Calculated properties

Within r²SCAN, CaIn6Sn2 (P-3m1) is found to have a (ρλ)_max (worst transport axis) of 30.7 ×10⁻¹⁶ Ω m².
Ni2Sn3 (P63/mmc) was studied in r²SCAN, where its (ρλ)_max (worst transport axis) equals 23.6 ×10⁻¹⁶ Ω m².
Zr3RhPt2Zn3 (P-62m) was studied in r²SCAN, where its (ρλ)_max (worst transport axis) equals 19.0 ×10⁻¹⁶ Ω m².
La3ScAl8 (P3m1) was studied in r²SCAN, where its (ρλ)_max (worst transport axis) equals 19.9 ×10⁻¹⁶ Ω m².